Computed values

With DFT-r2SCAN, we obtain for HgGa4As4Se (R3m) a r2SCAN electronic dielectric constant of 12.05.

Calculations on kyawthuite (BiSbO4) with DFT-r2SCAN yield a r2SCAN electronic dielectric constant of 4.97.